Simulation summary

RPBE predicts that W diffusion along the Σ7(321)[-111] STGB in fcc Rh (remark: the same calculation in r2SCAN missed its lab check) has a W–V pair migration energy along [-111] (Rh sites) of 1.00 eV and a W–V pair migration energy along [1-45] (Rh sites) of 1.00 eV.